First-principles data

According to PBEsol, hexagonal Cu$_2$SnZr (P6$_3$/mmc) has a K$_0$ of 132 GPa.
According to PBEsol, the (11$\bar{2}$0) facet of rhombohedral CuLa$_2$Si (R3m) (slab thickness = 4.2 Å) has a vacuum work function of 2.91 eV.